First-principles data

r²SCAN run on Cs4Na3Ac7O14 in P3m1 finished: low-frequency dielectric constant = 17
r2SCAN+rVV10 run on vacancy-ordered double perovskite cesium hexabromostannate finished: low-frequency dielectric constant = 6